- KPrS2 (R-3m): r²SCAN+rVV10 shear modulus 28 GPa, E 70 GPa